First-principles data

DFT-PBEsol gives K2AgSb (Cmcm) a frequency of the lowest Γ-point optical mode (negative values denote imaginary frequencies) of 56.98 1/cm, a mean high-frequency relative permittivity of 7.569 and a zero-frequency electronic refractive index (directional average) of 2.751.